revPBE gives ScGaAlN3 [I4mm, no. 107] a volume per atom of 10.2 Å³ per atom.